{"compound": "Ba2IrO4", "space_group": "P21/c", "method": "DFT-r2SCAN", "density of states effective mass for electrons [mₑ]": 15, "CB effective density of states at 300 K [cm^-3]": 1.4e+21, "energy separation to the next conduction band of the same spin [eV]": 0.00, "density-of-states mass md* for holes [mₑ]": 18, "Nv at 300 K [cm^-3]": 1.9e+21, "E(VB) − E(VB−1) in the spin channel of the valence-band maximum [eV]": 0.00}
{"compound": "SnSr3Se4", "space_group": "P4/mmm", "method": "r²SCAN+rVV10 shifted to the HSE06 gap", "calculated E_onset − Eg [eV]": 0.02, "direct absorption edge (α = 10 μm⁻¹) [eV]": 1.84, "direct absorption coefficient at 589 nm [per μm]": 22, "ideal solar cell efficiency η (thickness L = 0.5 μm, direct absorption) [%]": 30.4}